First-principles data

HSE06 gives ScTeSe in P1 a calculated band gap of 0.0 eV. HSE06 gives ZrRh3B in Pm-3m, cubic a calculated band gap of 0.0 eV.